First-principles data

crystal & system & method & remark & maximum total electron ionization cross section σ_max [Å²] & electron kinetic energy at the ionisation cross-section peak (E_peak) [eV] \\
\hline
gaseous SiH3(nPr) & name: propylsilane & binary-encounter-Bethe (BEB) theory on Hartree-Fock orbitals with an ωB97M-V threshold & not checked against measurements & 12.4 & 70 \\
gaseous SiH3(SH) & name: (sulfanyl)silane & binary-encounter-Bethe (BEB) theory on Hartree-Fock orbitals with an ωB97M-V threshold & not checked against measurements & 8.30 & 62 \\
gaseous TeEtF & name: ethylfluorotellurium & binary-encounter-Bethe (BEB) theory on Hartree-Fock orbitals with an ωB97M-V threshold & not checked against measurements & 10.9 & 72 \\
gaseous TaEtCl & name: chloro(ethyl)tantalum & binary-encounter-Bethe (BEB) theory on Hartree-Fock orbitals with an ωB97M-V threshold & not checked against measurements; Hartree-Fock's electronic state may differ from DFT's; a ground state's spin is unsure & 13.9 & 67 \\
gaseous InMe3(SMe2) & name: (dimethyl sulfide)trimethylindium & binary-encounter-Bethe (BEB) theory on Hartree-Fock orbitals with an ωB97M-V threshold & not checked against measurements & 22.9 & 72 \\
gaseous CrF3 & name: chromium trifluoride & binary-encounter-Bethe (BEB) theory on Hartree-Fock orbitals with an ωB97M-V threshold & not checked against measurements; Hartree-Fock's electronic state may differ from DFT's & 5.58 & 128 \\
gaseous GaMe2(hfac) & name: (hexafluoroacetylacetonato)dimethylgallium & binary-encounter-Bethe (BEB) theory on Hartree-Fock orbitals with an ωB97M-V threshold & not checked against measurements & 22.8 & 101 \\
gaseous GeCl(OEt) & name: chloro(ethoxo)germanium & binary-encounter-Bethe (BEB) theory on Hartree-Fock orbitals with an ωB97M-V threshold & not checked against measurements & 12.9 & 74 \\
gaseous PtH & name: platinum monohydride & binary-encounter-Bethe (BEB) theory on Hartree-Fock orbitals with an ωB97M-V threshold & not checked against measurements; its ionization threshold is unsure; Hartree-Fock's electronic state may differ from DFT's & 7.24 & 68 \\
gaseous InH(NH2)2 & name: diamidohydridoindium & binary-encounter-Bethe (BEB) theory on Hartree-Fock orbitals with an ωB97M-V threshold & not checked against measurements & 9.68 & 79 \\
gaseous Mg(O2CH)2 & name: bis(formato)magnesium & binary-encounter-Bethe (BEB) theory on Hartree-Fock orbitals with an ωB97M-V threshold & not checked against measurements & 10.3 & 96 \\
gaseous Hf(NMe2)3(OiPr) & name: tris(dimethylamido)(isopropoxo)hafnium & binary-encounter-Bethe (BEB) theory on Hartree-Fock orbitals with an ωB97M-V threshold & not checked against measurements; Hartree-Fock's electronic state may differ from DFT's & 36.6 & 78 \\
gaseous TeS2 & name: tellurium disulfide & binary-encounter-Bethe (BEB) theory on Hartree-Fock orbitals with an ωB97M-V threshold & not checked against measurements & 11.9 & 58 \\
gaseous TiOCl & name: chlorooxotitanium & binary-encounter-Bethe (BEB) theory on Hartree-Fock orbitals with an ωB97M-V threshold & not checked against measurements; its ionization threshold is unsure; Hartree-Fock's electronic state may differ from DFT's & 8.25 & 78 \\
gaseous BHCl2 & name: dichloroborane & binary-encounter-Bethe (BEB) theory on Hartree-Fock orbitals with an ωB97M-V threshold & not checked against measurements & 8.21 & 71 \\
gaseous C6H5I & name: iodobenzene & binary-encounter-Bethe (BEB) theory on Hartree-Fock orbitals with an ωB97M-V threshold & not checked against measurements & 17.2 & 68 \\